First-principles data

## Hf8CN5 in P1, triclinic, P atom occupying a N lattice site (site 4 of 5), 1 in 10
r2SCAN+rVV10 results
DOS within ~0.4 eV of E_F: 0.450 states/eV per atom

## GaEuGe in P6_3/mmc, hexagonal, neutral Ga vacancy, 36-atom cell
DFT-r2SCAN results
remark: doubtful
DOS within ~0.4 eV of E_F: 1.926 states/eV per atom